{"formula": "Mg₂CdZnO₄", "sg": "R3m", "case": "(112̄0) facet, film 7.8 angstroms in thickness", "xc": "DFT-PBE", "ionization energy [eV]": 5.81}